Calculated properties

r2SCAN+rVV10 predicts that a 5-atom Nb cluster on Ag(111) (lowest flat-lying form) has a shortest Nb-Nb distance within the cluster of 2.27 Å, a shortest distance to a surface Ag atom of 2.74 Å, a net Bader charge on the cluster of 1.57 e, a net Hirshfeld spin moment on the cluster of 0.0 μB and an adhesion energy against the free cluster frozen in this shape (positive if bound) of 8.90 eV.
r2SCAN+rVV10 gives Nb_4/m-HfO2(-111) with 2.3 terminal OH/nm² and 2.3 bridging OH/nm² (lowest flat-lying form) a shortest Nb-Nb distance within the cluster of 2.32 Å, a shortest distance to a surface O atom of 2.14 Å, a net Bader charge on the cluster of 0.88 e, a net Hirshfeld spin moment on the cluster of 0.2 μB and an adhesion energy against the free cluster frozen in this shape (positive if bound) of 6.68 eV.
r2SCAN+rVV10 gives Nb4 cluster adsorbed on the bare WC(0001) surface with W termination (lowest flat-lying form) a shortest Nb-Nb distance within the cluster of 2.45 Å, a shortest distance to a surface W atom of 2.60 Å, a net Bader charge on the cluster of 0.64 e, a net Hirshfeld spin moment on the cluster of 0.0 μB and an adhesion energy against the free cluster frozen in this shape (positive if bound) of 15.46 eV.
r2SCAN+rVV10 predicts that a 5-atom Nb cluster on hydroxylated α-Al2O3(0001), with 15.3 bridging OH per nm² (lowest flat-lying form) (remark: may include a change of the surface itself) has a shortest Nb-Nb distance within the cluster of 2.21 Å, a shortest distance to a surface O atom of 2.28 Å, a net Bader charge on the cluster of 0.49 e, a net Hirshfeld spin moment on the cluster of 2.6 μB and an adhesion energy against the free cluster frozen in this shape (positive if bound) of 2.99 eV.
r2SCAN+rVV10 predicts that an adsorbed niobium cluster of 4 atoms on single-layer WS2 (lowest heaped or upright form) has a shortest Nb-Nb distance within the cluster of 2.52 Å, a shortest distance to a surface S atom of 2.33 Å, a net Bader charge on the cluster of 2.33 e, a net Hirshfeld spin moment on the cluster of 1.6 μB and an adhesion energy against the free cluster frozen in this shape (positive if bound) of 5.09 eV.